Formula & Space group & Case & Theory & Remark & Result \\
\hline
cubic VMo & #227 & (221) facet & DFT-r2SCAN & - & workfunction 4.19 eV \\
trigonal Ni$_{4}$Co$_{3}$V$_{9}$B$_{18}$N$_{18}$Cl$_{32}$ & #156 & - & DFT-r2SCAN & the magnetic order is undecided & largest site-resolved magnetic moment 2.63 μ_B; spontaneous magnetization 0.08 T; energy gain of the FM state over the most stable alternative spin configuration -27 meV per magnetic atom \\
rhombohedral Hf$_{2}$Te$_{5}$ & #166 & - & r2SCAN+rVV10 & - & mean atomic volume 31.9 Å³/atom \\
monoclinic CsAgCuF$_{6}$ & #15 & - & r2SCAN+rVV10 & - & net magnetization 0.00 μB/atom \\
C16TeS2 & P1 & - & diffusion Monte Carlo on cohesion (with LDA's fixed nodes) & - & DMC atomization energy per atom 6.82 eV/atom \\
monoclinic Ge$_{2}$MoS$_{7}$ & #12 & - & r2SCAN+rVV10 & - & crystallographic density D$_{x}$ 3.49 g/cm3; decomposition energy ΔE$_{d}$ (compound minus competing phases) 194 meV per atom; cohesive energy 3.91 eV/atom \\
CsCl-type TiTc & - & (221) facet & DFT-r2SCAN & - & surface energy σ 2.88 J m⁻² \\
monoclinic CuNbO$_{4}$ & #11 & - & DFT-r2SCAN & - & net magnetization 0.00 μB/atom \\